DFT results

AsPdSb [P2_13, #198] by DFT-r2SCAN => DOS at EF with SOC 0.24 per eV per atom